{"formula": "SnAl2BaO6", "sg": "P-3m1", "xc": "rVV10", "remark": "without LO-TO splitting", "top zone-centre optical mode [cm^-1]": 933}
{"formula": "ordered Hf0.5Ti0.5Ga", "sg": "P4/mmm", "xc": "optB88-vdW", "DOS near E_F (about ±0.2 eV) [states/eV per atom]": 0.649, "avg. Fermi velocity v_F [10⁵ m/s]": 4.989}
{"formula": "full-Heusler InCo2Cr", "xc": "GGA-PBEsol", "remark": "without LO-TO splitting", "top zone-centre optical mode [cm^-1]": 242}
{"formula": "CoNiAu2Sn8", "sg": "I4/mmm", "xc": "HSE06", "atomic volume [A^3/atom]": 22.4}
{"formula": "AlGa2As3", "sg": "I-4m2", "xc": "HSE06", "calculated bandgap energy [eV]": 1.77}
{"formula": "Na3TaSe3S", "sg": "Cm", "xc": "HSEsol", "calculated min. direct gap [eV]": 3.468}
{"formula": "CuAu-ordered Ga0.5Al0.5N", "case": "pressurized to 4 GPa", "xc": "LDA", "electron effective mass [m_e]": 0.30}
{"formula": "HfLi2K2Te4", "sg": "C222", "xc": "r²SCAN+D3(BJ)-ATM", "lowest q = 0 optical phonon frequency ν_opt (minus sign if imaginary) [cm^-1]": 35.39, "⟨ε_∞⟩": 4.569, "isotropically averaged refractive index n(λ → ∞)": 2.137}
{"formula": "SnNa2H6", "sg": "Fm-3m", "xc": "MGGAC", "electron effective mass [m_e]": 0.35}
{"formula": "AlNiTa", "sg": "P-6m2", "xc": "GGA-PBEsol", "DOS near E_F (about ±0.2 eV) [states/eV per atom]": 0.805, "avg. Fermi velocity v_F [10⁵ m/s]": 2.300, "modulus of rigidity (Hill average) [GPa]": 84.41, "Hill Young's modulus E_H [GPa]": 220.1, "elastic stiffness coefficient c11 [GPa]": 308.6, "elastic stiffness coefficient c12 [GPa]": 145.7}
{"formula": "MoSiGe", "sg": "P3212", "xc": "LDA", "atomic volume [A^3/atom]": 13.8}
{"formula": "SnFeAg2S4", "sg": "Fmm2", "xc": "HSE06", "ΔE_f [eV/atom]": -0.47, "observed": "SnFeAg2S4 (phase not stated): formation enthalpy = -322.1 kJ/mol, or -0.4173 eV/atom (298 K, EMF)"}
{"formula": "ordered Ga0.625Al0.375Sb", "sg": "P3m1", "xc": "r²SCAN", "electron effective mass [m_e]": 0.08}
{"formula": "In3TlF4", "sg": "I4mm", "xc": "r²SCAN+rVV10", "remark": "doubtful: the cell and its end members may not have kept one structure", "mixing energy relative to TlF and InF in the P4/nmm structure [meV/atom]": -9.534}
{"formula": "Ti2Ge", "sg": "I4/mmm", "xc": "r²SCAN+SOC", "ΔE_f [eV/atom]": -0.64}
{"formula": "LaSc3", "sg": "P-6m2", "xc": "vdW-DF2", "calculated bandgap energy [eV]": 0.00}